At the r2SCAN-D4//ωB97X-D3(BJ) level, Rh(CO)⁻ formation through loss of neutral CO in DEA to gaseous Rh(CO)2 (remark: not checked against measurements) shows a thermochemical threshold energy at 0 K of 0.51 eV.

At the PBE0-D3(BJ)//ωB97X-D3(BJ) level, the electron-attachment-induced fragmentation of vapor-phase SeHF into SeF⁻ and neutral H (remark: not checked against measurements) shows a thermochemical threshold energy at 0 K of 0.82 eV.

According to PBE0-D3(BJ)//ωB97X-D3(BJ), the gas-phase dissociative ionization e⁻ + InH(OiPr) → InH + OiPr⁺ (rearranged) + 2 e⁻ (remark: not checked against measurements) has a thermochemical threshold energy at 0 K of 7.50 eV.

At the r2SCAN-D4//ωB97X-D3(BJ) level, dissociative ionization of gaseous Al(SH) to Al + SH⁺ + 2 e⁻ by electron impact (remark: not checked against measurements) shows a thermochemical threshold energy at 0 K of 14.18 eV.

At the B2GP-PLYP-D3(BJ)//ωB97X-D3(BJ) level, the gas-phase dissociative ionization e⁻ + WO2(OMe)2 → WO(OMe)2 + O⁺ + 2 e⁻ (remark: not checked against measurements) shows a thermochemical threshold energy at 0 K of 20.72 eV.

At the CCSD(T)//ωB97X-D3(BJ) level, the gas-phase dissociative ionization e⁻ + GaMe2(vinyl) → GaMe2 + C2H3⁺ + 2 e⁻ (remark: not checked against measurements) shows a thermochemical threshold energy at 0 K of 12.30 eV.

At the ωB97M-V//ωB97X-D3(BJ) level, the gas-phase dissociative ionization e⁻ + HfCl(NH2) → Hf(NH2) + Cl⁺ + 2 e⁻ (remark: not checked against measurements; the spin-orbit correction may lower a closed shell slightly too much) shows a thermochemical threshold energy at 0 K of 18.20 eV.

At the B2GP-PLYP-D3(BJ)//ωB97X-D3(BJ) level, the gas-phase dissociative electron attachment e⁻ + Y(MeCp)2 → Y(MeCp) + MeCp⁻ (remark: not checked against measurements; a ground state's spin is unsure) shows a thermochemical threshold energy at 0 K of 2.54 eV.